DFT results

* CrCo2B4 (Immm): r²SCAN bulk modulus 297 GPa
* Cu2Au5Al (Pbam): r²SCAN bulk modulus 152 GPa
* Mn2RhSe4 (C2/m): r²SCAN bulk modulus 75 GPa
* Sc2CuSb4 (P-4m2): r²SCAN bulk modulus 76 GPa